{"compound": "dissociative electron ionisation of an isolated HC3N molecule giving neutral CHCC, N⁺ and 2 outgoing electrons", "system": "parent molecule: cyanoacetylene", "method": "B2GP-PLYP-D3(BJ)//ωB97X-D3(BJ)", "remark": "this method's mean absolute error is over its lab check's limit", "thermodynamic threshold (T = 0 K) [eV]": 22.97}